Computed values

formula; space group; theory; remark; ΔE_mix vs. F-43m ZrPtNi4 and F-43m ZrPtPd4 [meV atom⁻¹]
Pd2Ni2PtZr; No. 44; EAM (force field); doubtful: the cell and its end members may not have kept one structure; 73.66